Calculated properties

At the DFT (PBEsol) level, Ga3AlSb4(0 1 0) (Cm) (10.8 Å film) shows a computed bandgap of 0.44 eV.

At the DFT (PBEsol) level, FeCoPt2 (P4mm) shows a computed bandgap of 0.00 eV.